PBE0 gives ordered Hf0.5Ti0.5O2 (#109) a calculated band gap of 4.8 eV. In the lab, Hf0.5Ti0.5O2 (orthorhombic, Pbcn) shows an optical gap of 3.42 eV (film, annealed, indirect allowed transition, XPS Hf:Ti 0.38:0.62, optical absorption).